Task: estimate the PBEsol on HSE06 geometries result for the H–vacancy complex (H<sub>i</sub>–V<sub>Si</sub>) in zinc-blende Si<sub>0.5</sub>Ge<sub>0.5</sub> (an ordered alloy, charge -2, spin 1/2, about Cs symmetry, nucleus: Ge with 4 Si at 2.41 to 2.43 Å, 4.17 Å from the atom with the most spin, mean of 2 alike) (remark: the isotropic part lacks core polarization).
Answer: isotropic ⁷³Ge hyperfine constant -5.72 MHz and ⁷³Ge axial hyperfine parameter b (defined by A∥ = a + 2b) -1.45 MHz